PBEsol on HSE06 geometries run on hafnium zirconium oxide (HfZrO4) [Pc, #7], lanthanum at the zirconium position neighboring silicon at the hafnium position, polar orthorhombic phase, Hf and Zr in alternate (001) planes, charge 0, spin 1/2, about C1 symmetry, nucleus: La with 8 O at 2.31 to 2.72 Å, part of the defect, 4.41 Å from the atom with the most spin (remark: a lower, rearranged state exists) finished: net unpaired spin inside the atomic Voronoi polyhedron = 0.000 electrons
DFT-HSE06 run on diamond cubic Si [Fd-3m, #227], bismuth on a lattice site neighboring zinc on a lattice site, charge 0, spin 1/2, about Cs symmetry, nucleus: Si with 4 Si at 2.36 Å, 3.75 Å from the atom with the most spin, mean of 2 alike (remark: probably depends on the cell's size) finished: net unpaired spin inside the atomic Voronoi polyhedron = 0.029 electrons, net s-electron spin within the atom's projector augmented-wave sphere = 0.001 electrons, p-orbital spin population in the atom's PAW sphere = 0.013 electrons, d-orbital spin population in the atom's PAW sphere = 0.001 electrons